r2SCAN run on CuS2O7 in P-1 finished: gap slope with pressure = -46.8 meV/GPa, calculated gap slope with log volume = 1.63 eV, log moment slope with log volume = -0.01, hydrostatic bulk modulus = 34.7 GPa
r2SCAN run on Li2TaO3 in C2/m finished: calculated least direct gap with spin-orbit coupling = 1.19 eV
r2SCAN run on Y4FeGa6Ge6 in Im-3m finished: bulk modulus = 81 GPa
r2SCAN run on NdRhSi3 in I4mm finished: unscreened plasma energy of free electrons = 4.33 eV, least unscreened plasma energy over polarisations = 3.86 eV, lowest plasmon = 16.97 eV, sunlight absorbed by an opaque piece = 43 %, daylight through a 10 nm film = 21 %, width of hyperbolic range = 0.00 eV